Computed values

When Ga₂Al₄P₅As (P3m1) is calculated with PBEsol, the volume per atom is 21 A^3/atom.

We ran PBEsol on Ti₅V₂ (I4/mmm) and found that its volume per atom is 16 A^3/atom.